First-principles data

Compound	Symmetry	Case	Functional	Remark	Substitution energy [eV]
Cu<sub>3</sub>AsS<sub>4</sub>	P-43m, cubic	Te<sub>S</sub>, 1 in 16	r2SCAN-L	doubtful: it includes the strain energy of another functional's geometry	0.73
orthorhombic magnesium germanium nitride	-	Cd<sub>Ge</sub>, 1 in 8	rSCAN	doubtful: it includes the strain energy of another functional's geometry	5.53
SrPtCuGa<sub>2</sub>	Cmme, orthorhombic	Al<sub>Ga</sub> (5-fold site), 1 in 12	PET-OMat-S (machine-learned potential)	-	0.08
LiBa2AlS4	P21/m	Br substituting for S (site 1 of 3), 1 in 16	DFT-LDA	doubtful: it includes the strain energy of another functional's geometry	0.85
ordered Zr<sub>0.5</sub>Ti<sub>0.5</sub>Se<sub>2</sub>	P2/m, monoclinic	Ce<sub>Zr</sub>, 1 in 4	r2SCAN+D3(BJ)	-	-0.08
6H-Ba<sub>4</sub>Ta<sub>2</sub>O<sub>9</sub>	P6<sub>3</sub>/m, hexagonal	In<sub>Ta</sub>, 1 in 4	DFT (PBEsol)	-	9.69
InAl<sub>5</sub>As<sub>3</sub>Sb<sub>3</sub>	P3m1, trigonal	S<sub>Sb</sub> (site 3 of 3), 1 in 9	DFT (r2SCAN)	-	-0.32
Bi<sub>2</sub>CuO<sub>4</sub> (copper bismuthate)	P4/ncc, tetragonal	Se<sub>O</sub>, 1 in 16	hybrid DFT (HSE06)	not the ground state; doubtful: it includes the strain energy of another functional's geometry	2.80
BaTiS<sub>4</sub>	C2/c, monoclinic	Zr<sub>Ti</sub>, 1 in 8	MACE-MPA-0 (machine-learned potential)	-	-0.53
W<sub>2</sub>B (tungsten hemiboride)	I4/mcm, tetragonal	Sr<sub>W</sub>, 1 in 16	PET-OMat-S (machine-learned potential)	-	5.63
Ta<sub>4</sub>V<sub>3</sub>Rh	P4/mmm, tetragonal	Fe<sub>V</sub> (site 3 of 3), 1 in 12	hybrid DFT (HSE06)	-	0.64
Pd<sub>2</sub>Ge	P31m, trigonal	Ni<sub>Ge</sub> (site 1 of 2), 1 in 9	DFT-LDA	doubtful: it includes the strain energy of another functional's geometry	2.71
Sc2TiSnN	P4/mmm	O substituting for N, 1 in 6	hybrid DFT (HSE06)	-	-1.53
Ba<sub>6</sub>RhPd<sub>2</sub>Au	R3, rhombohedral	Pt<sub>Rh</sub>, 1 in 4	DFT-LDA	doubtful: it includes the strain energy of another functional's geometry	-1.13
Pd9CuZn2	P4/mmm	Al substituting for Zn, 1 in 8	optB88-vdW	doubtful: it includes the strain energy of another functional's geometry	-1.12
MoCo<sub>3</sub>Si<sub>4</sub>	R3, rhombohedral	Al<sub>Si</sub> (next to 6 Co, 1 Mo and 6 Si), 1 in 16	hybrid DFT (HSE06)	doubtful: it includes the strain energy of another functional's geometry	0.20